Calculated properties

HSE06 on r2SCAN geometries run on amorphous InGaZnO4, interstitial H (charge 0; as H on metal; nearest metals Zn at 1.7 Å, In at 1.9 Å, Ga at 2.8 Å, Zn at 2.8 Å and In at 2.9 Å) (remark: not checked against measurements; a learned potential made the glass; the structure isn't a minimum in HSE06; this form is never the stable one in HSE06) finished: second-moment width √M2 of the full In, Ga and H ESR hyperfine envelope = 21.0 mT, overall ESR hyperfine broadening from In, Ga and H nuclei (standard deviation σ, single dominant nucleus excluded) = 14.5 mT, normalized participation ratio of the spin density (~170-atom cell) = 0.052